{"formula": "CaGeSeO6", "sg": "P-31c", "xc": "DFT (r2SCAN)", "VB1–VB2 splitting [eV]": 0.00}